Calculated properties

PBEsol ΔSCF on r²SCAN+rVV10 geometries run on hydroxylated α-Al2O3(0001) surface with 15.3 bridging OH groups per nm², surface Al atom (bonded to 5 O; 1.3 Å below the adsorbate-free surface's top heavy atom) beside intact adsorbed SnBr4, at a coverage of 0.73/nm² (remark: its lab check passed, but had no case like this; its calibration, in a metal, may not carry over; a bond of the surface opens) finished: binding energy Eb of the aluminum 2p3/2 level with respect to the vacuum level of the surface without adsorbates (calibrated to one measured line) = 77.76 eV